Relaxed structures from a DFT study of these cases:
- MoCl5 adsorbed on a full inhibitor layer of isopropanol (bound by iPrOH → C3H7O* + ½ H2; 5.0 per nm²) on bare TiN(100)
- the reaction MoCl5 → MoCl4* + Cl* at a full inhibitor layer of isopropanol (bound by iPrOH → C3H7O* + ½ H2; 5.0 per nm²) on bare TiN(100)
- the reaction [C3H7O]* + MoCl5 → Cl* + [C3H7O]MoCl4 at a full inhibitor layer of isopropanol (bound by iPrOH → C3H7O* + ½ H2; 5.0 per nm²) on bare TiN(100)
- MoCl5 adsorbed on a full inhibitor layer of isopropanol (bound by iPrOH → C3H7O* + ½ H2; 5.0 per nm²), less one molecule per cell, on bare TiN(100)
- the reaction [C3H7O]* + MoCl5 → Cl* + [C3H7O]MoCl4* at a full inhibitor layer of isopropanol (bound by iPrOH → C3H7O* + ½ H2; 5.0 per nm²), less one molecule per cell, on bare TiN(100)

They can include metastable forms and reference structures, such as a clean host or a free molecule. Learned potentials proposed many of the starting structures, and made any amorphous part.

A slab (C24Cl5H56MoN80O8Ti80, net moment 2.9 μB), relaxed in r2SCAN+rVV10 with the first 80 atoms held:
254
Lattice="13.3585 0 0 0 13.3585 0 0 0 27.5" pbc="T T F"
N 0 0 6
N 6.679 0 6
Ti 4.676 0.668 6
Ti 11.355 0.668 6
N 2.672 1.336 6
N 9.351 1.336 6
Ti 0.668 2.004 6
Ti 7.347 2.004 6
N 5.343 2.672 6
N 12.023 2.672 6
Ti 3.34 3.34 6
Ti 10.019 3.34 6
N 1.336 4.008 6
N 8.015 4.008 6
Ti 6.011 4.676 6
Ti 12.691 4.676 6
N 4.008 5.343 6
N 10.687 5.343 6
Ti 2.004 6.011 6
Ti 8.683 6.011 6
N 0 6.679 6
N 6.679 6.679 6
Ti 4.676 7.347 6
Ti 11.355 7.347 6
N 2.672 8.015 6
N 9.351 8.015 6
Ti 0.668 8.683 6
Ti 7.347 8.683 6
N 5.343 9.351 6
N 12.023 9.351 6
Ti 3.34 10.019 6
Ti 10.019 10.019 6
N 1.336 10.687 6
N 8.015 10.687 6
Ti 6.011 11.355 6
Ti 12.691 11.355 6
N 4.008 12.023 6
N 10.687 12.023 6
Ti 2.004 12.691 6
Ti 8.683 12.691 6
Ti 0 0 8.112
Ti 6.679 0 8.112
N 4.676 0.668 8.112
N 11.355 0.668 8.112
Ti 2.672 1.336 8.112
Ti 9.351 1.336 8.112
N 0.668 2.004 8.112
N 7.347 2.004 8.112
Ti 5.343 2.672 8.112
Ti 12.023 2.672 8.112
N 3.34 3.34 8.112
N 10.019 3.34 8.112
Ti 1.336 4.008 8.112
Ti 8.015 4.008 8.112
N 6.011 4.676 8.112
N 12.691 4.676 8.112
Ti 4.008 5.343 8.112
Ti 10.687 5.343 8.112
N 2.004 6.011 8.112
N 8.683 6.011 8.112
Ti 0 6.679 8.112
Ti 6.679 6.679 8.112
N 4.676 7.347 8.112
N 11.355 7.347 8.112
Ti 2.672 8.015 8.112
Ti 9.351 8.015 8.112
N 0.668 8.683 8.112
N 7.347 8.683 8.112
Ti 5.343 9.351 8.112
Ti 12.023 9.351 8.112
N 3.34 10.019 8.112
N 10.019 10.019 8.112
Ti 1.336 10.687 8.112
Ti 8.015 10.687 8.112
N 6.011 11.355 8.112
N 12.691 11.355 8.112
Ti 4.008 12.023 8.112
Ti 10.687 12.023 8.112
N 2.004 12.691 8.112
N 8.683 12.691 8.112
Ti 4.681 0.692 10.232
Ti 11.338 0.667 10.23
N 2.672 1.336 10.225
Ti 0.678 2.015 10.223
Ti 7.349 2.004 10.229
N 12.027 2.671 10.236
Ti 3.342 3.335 10.232
Ti 10.023 3.341 10.228
N 8.018 4.013 10.234
Ti 6.01 4.685 10.23
Ti 12.692 4.684 10.228
N 4.012 5.352 10.239
Ti 2.01 6.011 10.237
Ti 8.693 6.021 10.23
N 0.006 6.679 10.238
Ti 11.361 7.339 10.233
Ti 4.69 7.373 10.239
N 9.345 8.02 10.234
Ti 0.659 8.682 10.233
Ti 7.309 8.663 10.224
Ti 3.361 9.988 10.225
Ti 10.042 10.007 10.228
N 1.341 10.683 10.244
N 8.013 10.689 10.247
Ti 5.977 11.342 10.233
Ti 12.676 11.341 10.215
N 10.679 12.023 10.228
Ti 2.01 12.691 10.223
Ti 8.687 12.728 10.223
N 6.672 13.354 10.237
N 9.35 1.345 10.258
N 5.348 2.678 10.26
N 1.34 4.008 10.259
N 10.689 5.342 10.259
N 6.682 6.677 10.263
N 2.671 8.012 10.264
N 12.022 9.344 10.256
N 5.343 9.355 10.272
N 4 12.024 10.276
N 13.354 13.357 10.265
Ti 6.674 0.017 12.237
Ti 2.669 1.345 12.232
Ti 12.029 2.658 12.218
Ti 8.022 4.016 12.212
Ti 4.019 5.33 12.233
Ti 0.007 6.683 12.25
Ti 9.366 8.008 12.231
Ti 1.318 10.685 12.236
Ti 7.998 10.7 12.229
Ti 10.674 12.034 12.226
N 4.671 0.669 12.322
N 11.356 0.67 12.331
N 0.659 1.986 12.323
N 7.365 2.012 12.32
N 3.361 3.344 12.323
N 10.025 3.344 12.32
N 6.022 4.675 12.309
N 12.707 4.667 12.318
N 2.007 5.995 12.29
N 8.683 6.014 12.328
N 4.68 7.348 12.311
N 11.353 7.336 12.318
N 0.651 8.694 12.316
N 7.366 8.692 12.311
N 3.329 10.017 12.308
N 10 10.03 12.325
N 12.675 11.337 12.274
N 6.011 11.386 12.322
N 1.99 12.697 12.282
N 8.673 12.689 12.334
Ti 3.965 12.031 12.39
Ti 0.023 13.335 12.355
Ti 9.36 1.341 12.624
Ti 5.358 2.671 12.591
Ti 1.329 3.997 12.569
Ti 10.704 5.338 12.607
Ti 6.69 6.685 12.622
Ti 2.679 8.017 12.582
Ti 5.35 9.38 12.598
Ti 12.006 9.368 12.592
O 2.551 7.88 14.342
O 9.466 1.3 14.423
H 3.148 1.578 14.382
O 5.506 2.608 14.389
O 1.45 3.887 14.368
O 10.717 5.238 14.39
O 6.586 6.661 14.422
O 11.825 9.365 14.381
O 5.524 9.493 14.375
H 7.113 0.329 14.502
H 3.869 5.875 14.495
H 9.168 8.345 14.461
H 8.162 10.39 14.485
H 10.896 12.337 14.546
H 0.67 5.944 14.62
H 13.21 7.583 14.63
Cl 0.094 12.743 14.794
H 5.128 4.65 14.94
H 6.933 11.637 14.919
Cl 3.48 11.989 14.896
H 1.468 1.439 15.046
H 10.175 3.395 15.037
H 3.347 3.758 15.073
C 2.463 1.87 15.192
H 7.381 2.569 15.196
C 4.622 5.566 15.238
C 0.504 6.88 15.159
H 10.437 7.29 15.159
C 7.414 10.715 15.228
H 5.468 0.202 15.25
C 6.464 0.636 15.337
C 2.36 3.377 15.325
C 9.894 8.226 15.284
H 10.275 10.327 15.258
H 11.281 1.255 15.378
C 6.388 2.148 15.406
H 5.094 7.624 15.414
C 10.842 9.404 15.402
H 9.33 12.288 15.413
C 10.344 12.682 15.43
C 10.274 0.829 15.496
C 10.41 4.373 15.475
H 8.379 5.099 15.458
C 5.622 6.67 15.468
C 1.82 7.561 15.507
C 6.387 9.635 15.482
H 6.925 8.688 15.582
H 0.968 9.513 15.744
H 12.502 3.973 15.796
H 2.994 1.489 16.083
H 13.331 6.606 16.071
H 2.44 6.866 16.087
H 7.986 10.903 16.14
H 6.933 0.223 16.23
C 9.177 4.904 16.18
H 4.059 5.369 16.15
H 9.268 8.153 16.176
C 1.615 8.827 16.294
H 10.89 12.282 16.285
C 11.621 4.251 16.377
H 2.562 9.329 16.478
Mo 1.773 13.088 16.643
C 1.974 3.836 16.717
H 9.399 5.84 16.694
H 5.156 10.915 16.728
C 9.709 1.244 16.844
C 5.917 2.609 16.773
H 5.804 3.69 16.808
H 1.924 4.925 16.75
C 6.29 6.521 16.827
C 11.507 9.443 16.763
C 5.604 9.922 16.754
H 12.254 10.236 16.814
H 9.448 2.298 16.86
H 8.811 4.195 16.924
H 11.819 5.202 16.877
H 4.803 9.194 16.887
H 4.971 2.138 17.042
H 1.012 3.426 17.013
H 6.711 5.526 16.955
H 7.093 7.245 16.963
H 12.002 8.494 16.978
H 8.815 0.665 17.087
H 11.464 3.49 17.143
H 1.144 8.617 17.254
H 2.714 3.493 17.444
H 6.649 2.318 17.528
H 10.759 9.622 17.539
H 10.459 1.059 17.615
H 5.551 6.685 17.614
H 6.269 9.859 17.618
Cl 0.16 1.099 17.675
Cl 1.088 11.318 17.953
Cl 3.594 0.178 18.077

A slab (C24H56N80O8Ti80), relaxed in r2SCAN+rVV10 with the first 80 atoms held:
248
Lattice="13.3585 0 0 0 13.3585 0 0 0 25" pbc="T T F"
N 0 0 6
N 6.679 0 6
Ti 4.676 0.668 6
Ti 11.355 0.668 6
N 2.672 1.336 6
N 9.351 1.336 6
Ti 0.668 2.004 6
Ti 7.347 2.004 6
N 5.343 2.672 6
N 12.023 2.672 6
Ti 3.34 3.34 6
Ti 10.019 3.34 6
N 1.336 4.008 6
N 8.015 4.008 6
Ti 6.011 4.676 6
Ti 12.691 4.676 6
N 4.008 5.343 6
N 10.687 5.343 6
Ti 2.004 6.011 6
Ti 8.683 6.011 6
N 0 6.679 6
N 6.679 6.679 6
Ti 4.676 7.347 6
Ti 11.355 7.347 6
N 2.672 8.015 6
N 9.351 8.015 6
Ti 0.668 8.683 6
Ti 7.347 8.683 6
N 5.343 9.351 6
N 12.023 9.351 6
Ti 3.34 10.019 6
Ti 10.019 10.019 6
N 1.336 10.687 6
N 8.015 10.687 6
Ti 6.011 11.355 6
Ti 12.691 11.355 6
N 4.008 12.023 6
N 10.687 12.023 6
Ti 2.004 12.691 6
Ti 8.683 12.691 6
Ti 0 0 8.112
Ti 6.679 0 8.112
N 4.676 0.668 8.112
N 11.355 0.668 8.112
Ti 2.672 1.336 8.112
Ti 9.351 1.336 8.112
N 0.668 2.004 8.112
N 7.347 2.004 8.112
Ti 5.343 2.672 8.112
Ti 12.023 2.672 8.112
N 3.34 3.34 8.112
N 10.019 3.34 8.112
Ti 1.336 4.008 8.112
Ti 8.015 4.008 8.112
N 6.011 4.676 8.112
N 12.691 4.676 8.112
Ti 4.008 5.343 8.112
Ti 10.687 5.343 8.112
N 2.004 6.011 8.112
N 8.683 6.011 8.112
Ti 0 6.679 8.112
Ti 6.679 6.679 8.112
N 4.676 7.347 8.112
N 11.355 7.347 8.112
Ti 2.672 8.015 8.112
Ti 9.351 8.015 8.112
N 0.668 8.683 8.112
N 7.347 8.683 8.112
Ti 5.343 9.351 8.112
Ti 12.023 9.351 8.112
N 3.34 10.019 8.112
N 10.019 10.019 8.112
Ti 1.336 10.687 8.112
Ti 8.015 10.687 8.112
N 6.011 11.355 8.112
N 12.691 11.355 8.112
Ti 4.008 12.023 8.112
Ti 10.687 12.023 8.112
N 2.004 12.691 8.112
N 8.683 12.691 8.112
N 13.35 0.001 10.235
Ti 4.688 0.709 10.212
Ti 11.325 0.675 10.222
N 2.671 1.335 10.223
Ti 0.682 2.042 10.208
Ti 7.354 2.008 10.228
N 12.023 2.673 10.228
Ti 3.339 3.338 10.236
Ti 10.021 3.348 10.225
N 8.014 4.014 10.236
Ti 6.003 4.679 10.239
Ti 12.686 4.683 10.232
N 4.009 5.349 10.239
Ti 2.01 6.007 10.247
Ti 8.691 6.014 10.236
N 0.005 6.677 10.242
Ti 11.363 7.345 10.238
Ti 4.686 7.365 10.245
N 9.345 8.017 10.243
Ti 0.662 8.68 10.235
Ti 7.308 8.66 10.227
Ti 3.356 9.967 10.21
Ti 10.037 10.01 10.231
N 1.343 10.681 10.233
N 8.02 10.684 10.24
Ti 6.004 11.331 10.217
Ti 12.672 11.32 10.206
N 4.007 12.02 10.238
N 10.681 12.023 10.229
Ti 2.005 12.689 10.229
Ti 8.687 12.719 10.22
N 6.676 13.356 10.226
N 9.347 1.345 10.264
N 5.347 2.68 10.266
N 1.337 4.014 10.269
N 10.689 5.348 10.27
N 6.679 6.673 10.273
N 2.67 8.005 10.276
N 5.344 9.349 10.275
N 12.023 9.342 10.267
Ti 6.681 0.018 12.216
Ti 2.666 1.327 12.22
Ti 12.016 2.667 12.216
Ti 8.016 4.012 12.222
Ti 4.007 5.32 12.242
Ti 0.003 6.681 12.246
Ti 9.366 8.01 12.224
Ti 1.333 10.688 12.212
Ti 8.001 10.698 12.231
Ti 4 12.022 12.212
Ti 10.677 12.03 12.218
Ti 0.013 13.35 12.203
N 4.667 0.652 12.32
N 11.361 0.661 12.345
N 0.656 1.982 12.311
N 7.354 2.009 12.328
N 3.349 3.329 12.332
N 10.022 3.347 12.306
N 6.014 4.662 12.317
N 12.698 4.669 12.331
N 1.999 5.99 12.317
N 8.679 6.016 12.347
N 4.67 7.351 12.321
N 11.359 7.361 12.345
N 0.659 8.694 12.32
N 7.365 8.681 12.325
N 3.333 10.028 12.333
N 10.012 10.023 12.348
N 6.011 11.388 12.303
N 12.693 11.373 12.309
N 8.678 12.686 12.347
N 1.998 12.685 12.389
Ti 9.357 1.341 12.564
Ti 5.345 2.651 12.578
Ti 1.329 3.979 12.585
Ti 10.699 5.332 12.607
Ti 6.67 6.685 12.607
Ti 2.674 8.021 12.592
Ti 5.352 9.378 12.563
Ti 12.022 9.382 12.575
O 9.424 1.38 14.409
O 5.407 2.548 14.408
O 1.409 3.809 14.4
O 10.708 5.308 14.401
H 3.701 5.847 14.404
O 6.488 6.624 14.425
O 2.551 7.921 14.387
O 5.524 9.541 14.378
O 12.027 9.629 14.431
H 8.309 10.135 14.449
H 7.073 0.298 14.527
H 2.663 1.238 14.564
H 12.138 1.9 14.581
H 10.883 11.321 14.616
H 7.182 11.537 14.615
H 13.222 7.586 14.719
H 0.049 11.858 14.749
H 4.951 4.598 14.849
H 0.719 5.983 14.789
H 5.34 0.038 14.977
H 10.733 0.007 15.132
H 0.952 1.322 15.078
H 8.055 4.996 15.098
C 4.454 5.523 15.139
C 7.568 10.637 15.091
H 8.979 7.248 15.181
C 11.612 10.718 15.209
C 6.29 0.488 15.275
C 1.969 1.631 15.322
C 0.534 6.936 15.292
C 10.34 0.999 15.401
C 2.078 3.147 15.446
H 3.142 3.396 15.38
H 9.096 3.569 15.359
C 5.469 6.621 15.409
H 4.959 7.589 15.356
C 6.425 9.688 15.44
C 6.126 1.986 15.478
C 11.512 1.971 15.478
H 7.127 2.439 15.498
H 11.168 3.001 15.575
C 10.087 5.463 15.647
C 1.843 7.668 15.572
H 6.867 8.706 15.647
H 0.99 9.604 15.615
C 12.769 11.634 15.608
C 8.855 4.572 15.714
H 10.673 7.529 15.673
C 9.778 6.935 15.864
H 3.869 5.319 16.038
H 8.121 10.942 15.981
H 12.389 12.575 16.01
H 0.013 6.704 16.225
H 2.477 7.029 16.206
H 10.018 9.626 16.186
H 6.633 13.356 16.188
H 2.266 1.145 16.255
H 12.16 1.735 16.326
C 1.609 8.993 16.269
H 10.812 5.138 16.411
H 2.555 9.507 16.446
H 0.022 11.168 16.379
C 10.88 10.234 16.452
H 5.208 11.137 16.477
H 8.816 0.162 16.677
C 9.634 0.88 16.745
H 8.482 4.501 16.739
C 5.663 10.162 16.669
H 4.463 1.755 16.84
C 5.42 2.281 16.794
C 1.524 3.644 16.773
H 1.628 4.729 16.838
C 6.071 6.43 16.797
H 5.231 3.349 16.903
H 0.463 3.401 16.86
H 6.436 5.41 16.924
H 9.437 7.122 16.886
H 4.868 9.455 16.909
H 9.222 1.846 17.048
H 6.905 7.113 16.968
H 11.557 9.625 17.057
H 10.543 11.083 17.052
H 1.087 8.858 17.22
H 10.33 0.545 17.518
H 6.326 10.247 17.534
H 6.035 1.95 17.635
H 2.06 3.193 17.611
H 5.309 6.62 17.557

A slab (C24Cl5H56MoN80O8Ti80, net moment 2.3 μB), relaxed in r2SCAN+rVV10 with the first 80 atoms held:
254
Lattice="13.3585 0 0 0 13.3585 0 0 0 27.5" pbc="T T F"
N 0 0 6
N 6.679 0 6
Ti 4.676 0.668 6
Ti 11.355 0.668 6
N 2.672 1.336 6
N 9.351 1.336 6
Ti 0.668 2.004 6
Ti 7.347 2.004 6
N 5.343 2.672 6
N 12.023 2.672 6
Ti 3.34 3.34 6
Ti 10.019 3.34 6
N 1.336 4.008 6
N 8.015 4.008 6
Ti 6.011 4.676 6
Ti 12.691 4.676 6
N 4.008 5.343 6
N 10.687 5.343 6
Ti 2.004 6.011 6
Ti 8.683 6.011 6
N 0 6.679 6
N 6.679 6.679 6
Ti 4.676 7.347 6
Ti 11.355 7.347 6
N 2.672 8.015 6
N 9.351 8.015 6
Ti 0.668 8.683 6
Ti 7.347 8.683 6
N 5.343 9.351 6
N 12.023 9.351 6
Ti 3.34 10.019 6
Ti 10.019 10.019 6
N 1.336 10.687 6
N 8.015 10.687 6
Ti 6.011 11.355 6
Ti 12.691 11.355 6
N 4.008 12.023 6
N 10.687 12.023 6
Ti 2.004 12.691 6
Ti 8.683 12.691 6
Ti 0 0 8.112
Ti 6.679 0 8.112
N 4.676 0.668 8.112
N 11.355 0.668 8.112
Ti 2.672 1.336 8.112
Ti 9.351 1.336 8.112
N 0.668 2.004 8.112
N 7.347 2.004 8.112
Ti 5.343 2.672 8.112
Ti 12.023 2.672 8.112
N 3.34 3.34 8.112
N 10.019 3.34 8.112
Ti 1.336 4.008 8.112
Ti 8.015 4.008 8.112
N 6.011 4.676 8.112
N 12.691 4.676 8.112
Ti 4.008 5.343 8.112
Ti 10.687 5.343 8.112
N 2.004 6.011 8.112
N 8.683 6.011 8.112
Ti 0 6.679 8.112
Ti 6.679 6.679 8.112
N 4.676 7.347 8.112
N 11.355 7.347 8.112
Ti 2.672 8.015 8.112
Ti 9.351 8.015 8.112
N 0.668 8.683 8.112
N 7.347 8.683 8.112
Ti 5.343 9.351 8.112
Ti 12.023 9.351 8.112
N 3.34 10.019 8.112
N 10.019 10.019 8.112
Ti 1.336 10.687 8.112
Ti 8.015 10.687 8.112
N 6.011 11.355 8.112
N 12.691 11.355 8.112
Ti 4.008 12.023 8.112
Ti 10.687 12.023 8.112
N 2.004 12.691 8.112
N 8.683 12.691 8.112
N 6.672 0.005 10.235
Ti 4.677 0.707 10.234
Ti 11.347 0.669 10.214
N 2.672 1.334 10.244
Ti 0.683 2.009 10.225
Ti 7.34 2.009 10.245
N 12.025 2.671 10.232
Ti 3.344 3.34 10.24
Ti 10.013 3.335 10.235
N 8.018 4.009 10.24
Ti 6.017 4.677 10.241
Ti 12.692 4.678 10.224
N 4.01 5.346 10.237
Ti 2.004 6.017 10.236
Ti 8.691 6.012 10.233
N 0.003 6.682 10.229
Ti 11.358 7.334 10.23
Ti 4.676 7.35 10.241
N 9.355 8.014 10.228
Ti 7.338 8.641 10.21
Ti 0.67 8.694 10.245
N 5.338 9.353 10.24
Ti 3.312 9.999 10.237
Ti 10.051 10.004 10.208
N 8.015 10.687 10.24
Ti 12.717 11.345 10.225
Ti 5.982 11.365 10.231
N 10.691 12.02 10.226
Ti 8.688 12.737 10.203
N 9.345 1.346 10.257
N 5.348 2.683 10.259
N 1.34 4.009 10.257
N 10.688 5.338 10.261
N 6.68 6.673 10.265
N 2.67 8.012 10.268
N 12.029 9.347 10.262
N 1.341 10.688 10.263
N 4 12.028 10.262
Ti 2.006 12.682 10.258
N 0.001 13.357 10.269
Ti 6.67 0.011 12.226
Ti 12.018 2.659 12.213
Ti 8.027 4.005 12.237
Ti 4.023 5.349 12.23
Ti 13.352 6.677 12.243
Ti 9.358 8.017 12.225
Ti 5.34 9.352 12.226
Ti 8 10.695 12.203
Ti 10.685 12.022 12.201
N 4.688 0.695 12.315
N 11.331 0.667 12.275
Ti 2.674 1.342 12.268
N 0.658 1.999 12.286
N 10.023 3.322 12.336
N 3.356 3.352 12.315
N 6.022 4.681 12.333
N 12.697 4.662 12.303
N 2.005 5.996 12.298
N 8.689 6.013 12.325
N 11.348 7.331 12.309
N 4.68 7.355 12.334
N 0.654 8.677 12.309
N 7.355 8.704 12.325
N 3.356 10.006 12.341
N 9.998 10.035 12.307
N 6.032 11.352 12.348
N 12.678 11.357 12.298
Ti 4.02 12.024 12.343
N 8.679 12.674 12.301
N 7.348 2.008 12.355
Ti 1.35 10.694 12.373
N 2.001 12.705 12.358
Ti 13.351 13.351 12.44
Ti 9.36 1.295 12.622
Ti 1.326 3.998 12.581
Ti 10.702 5.346 12.594
Ti 6.712 6.693 12.611
Ti 2.647 7.997 12.646
Ti 12.007 9.366 12.554
Ti 5.348 2.694 12.688
H 0.06 6.033 14.317
O 11.787 9.37 14.332
O 9.402 1.018 14.414
O 1.364 3.867 14.367
O 10.75 5.241 14.396
O 6.73 6.77 14.416
O 2.431 7.746 14.408
H 3.362 1.859 14.485
O 5.318 2.772 14.485
H 9.086 8.557 14.507
H 1.622 1.297 14.613
H 8.627 3.491 14.622
H 4.066 6.299 14.551
H 13.205 7.828 14.668
Cl 13.057 0.073 14.757
H 8.144 12.02 14.787
Cl 4.326 12.274 14.814
Cl 1.36 10.569 14.861
H 10.586 12.778 14.863
C 0.243 6.873 15.007
H 7.401 1.374 15.138
C 2.448 1.828 15.084
H 5.098 4.968 15.146
H 10.336 10.522 15.129
H 10.971 3.353 15.152
C 9.777 0.001 15.338
H 10.282 7.475 15.284
C 9.803 8.454 15.338
C 10.837 9.571 15.35
C 10.473 4.301 15.413
H 2.135 5.973 15.354
C 4.712 5.959 15.362
C 1.711 6.982 15.37
C 1.999 3.232 15.461
C 8.976 4.083 15.477
H 8.472 5.05 15.487
C 5.865 6.926 15.521
H 5.481 7.96 15.514
H 6.63 3.656 15.741
H 2.881 3.837 15.695
C 8.633 12.41 15.685
C 5.94 2.807 15.77
H 13.01 6.591 15.878
H 5.998 0.69 16.007
H 2.714 1.254 15.974
C 6.701 1.523 15.955
H 9.188 8.498 16.24
H 11.157 1.322 16.338
H 4.1 5.925 16.263
H 9.034 11.567 16.25
H 7.877 12.881 16.304
H 0.163 2.652 16.423
H 8.704 3.513 16.367
C 10.348 0.64 16.592
H 12.317 10.449 16.645
Mo 2.817 11.589 16.587
C 1.065 3.224 16.655
C 11.006 4.792 16.747
H 12.079 4.957 16.696
C 11.543 9.684 16.688
C 6.62 6.681 16.817
C 1.881 7.574 16.756
H 1.373 8.535 16.837
H 6.347 9.987 16.769
H 7.263 1.549 16.891
C 4.987 3.004 16.939
H 4.451 3.947 16.911
H 0.784 4.244 16.924
H 6.953 5.643 16.876
H 7.491 7.331 16.892
H 4.284 2.179 17.019
H 10.514 5.725 17.034
H 2.933 7.731 16.981
H 12.011 8.733 16.954
O 3.726 10.017 16.984
H 9.565 1.185 17.124
H 10.753 13.23 17.253
H 1.554 2.759 17.514
H 10.815 4.047 17.522
H 1.459 6.886 17.494
H 10.83 9.946 17.474
H 5.972 6.871 17.674
C 6.006 10.226 17.78
H 5.589 2.996 17.851
H 4.695 8.542 17.911
H 5.98 11.31 17.893
C 4.632 9.631 18.031
Cl 0.98 11.705 17.983
Cl 3.967 13.123 17.976
H 6.723 9.814 18.495
C 4.067 9.926 19.407
H 3.066 9.505 19.502
H 4.013 11 19.585
H 4.708 9.475 20.167
